Q: What does rev-vdW-DF2 give for O-covered RuAl(110) surface with Al/Ru termination (atomic O adlayer) (supercell area of 1.01 nm²) (remark: the surface itself rearranges; at best metastable in rev-vdW-DF2; may be far too high, as forms that rebuild the surface were set aside)?
A: The eΦ at an adsorbate coverage of 15.8 per nm² is 5.74 eV and the average net Bader charge on each adsorbate at 15.8 nm^-2 is -1.38 e.

Task: estimate the r²SCAN result for a free-standing [100] NW (diameter 0.81 nm) of OsSi [Pm-3m] (modeled as a periodic Os$_6$Si$_6$ cell of 12 atoms) (remark: this method missed its lab check on elements' work functions; magnetic here, unlike the bulk, perhaps spuriously).
Answer: WF 4.60 eV

Q: What does r²SCAN give for an isolated 0.98 nm thick (100) slab of Nb$_3$Al [Pm-3n] (7 atomic layers thick, with two Al/Nb-terminated surfaces) (remark: this method missed its lab check on elements' work functions; magnetic here, unlike the bulk, perhaps spuriously)?
A: The WF is 4.23 eV.

Task: estimate the rev-vdW-DF2 result for NH$_2$-covered Rh(100) (supercell area of 1.16 nm²).
Answer: eΦ at an adsorbate coverage of 6.9 per nm² 3.06 eV, average net Bader charge on each adsorbate at 6.9 nm^-2 -0.31 e, eΦ at an adsorbate coverage of 8.6 per nm² 2.71 eV, average net Bader charge on each adsorbate at 8.6 nm^-2 -0.32 e, eΦ at an adsorbate coverage of 10.3 per nm² 2.73 eV and average net Bader charge on each adsorbate at 10.3 nm^-2 -0.32 e